Calculated properties

HSE06 ΔSCF on r2SCAN geometries run on amorphous InGaZnO4 of low density (4.75 g/cm³), O atom (of a hydroxyl; neighbours Ga at 1.98 Å (which has 4 O), In at 2.32 Å (5 O); H at 0.962 Å; 0.96 Å from the defect) at interstitial H (charge -1; as a hydroxyl; nearest metals Ga at 2.6 Å, In at 2.9 Å, In at 3.0 Å, Ga at 3.8 Å and Zn at 3.8 Å) (remark: a learned potential made the glass; metals trap two of the electrons, and in HSE06 such forms are almost never as stable as charge +1; without the cell's charged background, about 0.2 eV higher per unit of positive charge) finished: core-level O 1s binding-energy shift (relative to its element's mean in the defect-free film) = 0.46 eV
r2SCAN ΔSCF on r2SCAN+rVV10 geometries run on α-cristobalite SiO2(101) with 2.4 OSiMe3 and 2.4 OH per nm², O atom (in O3; bonded to O, and to Si of the surface) of reacted O3 (turned into CH3O3 (with CH3 from the slab, on Si)), coverage 0.61 per nm² (remark: not checked against measurements; one of several forms of this termination; other products may be lower; less sure, as electrons probably drifted into a level that the hole pulls down) finished: core-level O 1s binding-energy shift (relative to O bonded to O in gaseous O3) = -4.07 eV, final-state (screening) part of the O 1s shift (relative to O bonded to O in gaseous O3) = -1.86 eV
PBEsol ΔSCF on r2SCAN geometries run on tetragonal rutile tin(IV) oxide, O-site vacancy, charge +2, atom: O with 3 Sn at 2.02 to 2.21 Å, 2.5 Å from the defect (remark: such values missed their lab check) finished: core-level O 1s binding-energy shift (relative to the perfect crystal) = 1.21 eV
r2SCAN ΔSCF run on monoclinic HfO2(010) between TiN(001) electrodes, O atom (bonded to 3 Hf at 2.12 to 2.18 Å and 1 Ti at 2.25 Å; 5.1 Å from the defect's centre; 2.2 Å into the monoclinic HfO2(010) from the electrode's outer plane) at an O vacancy (4.2 Å into the monoclinic HfO2(010) from the electrode's outer plane) in a stack (remark: atoms' shifts narrowly missed their lab check; one small model of the interface; the stack has a lower, rebuilt form; atoms move off their sites) finished: core-level O 1s binding-energy shift (relative to the same atom without the defect) = 0.85 eV